{"formula": "amorphous In-Ga oxide (In:Ga = 1:2)", "case": "48 Ga atoms, defect-free, quenched sample 5", "xc": "r2SCAN", "remark": "not checked against measurements; a learned potential made the glass", "atom-to-atom spread (1σ) of the initial-state Ga 1s shift [eV]": 0.21, "most negative deviation of the initial-state gallium 1s binding energy from its mean [eV]": -0.38, "highest Ga 1s binding energy shift from the atoms' average in the initial-state approximation [eV]": 0.40}